Calculated properties

[r2SCAN+U] trigonal LiInMo3O8 (space group P3m1, trigonal): G-modulus = 93.2 GPa, tensile modulus = 240 GPa, negative ratio of transverse to axial strain = 0.29, crystal density = 6.23 g/cc, bulk modulus (K) = 186 GPa, universal anisotropic index = 0.30